Simulation summary

GeCl4 adsorbate on a fluorinated m-HfO2(-111) slab, 18.3 F atoms/nm², coverage 0.76 per nm², intact
functional: r2SCAN+rVV10
remark: the surface is metastable, as it has a lower form
shortest nonbonded distance from Cl of the adsorbed species to Hf of the substrate surface: 3.75 Å
largest-magnitude change in Ge-Cl bond length on adsorption (signed): 0.020 Å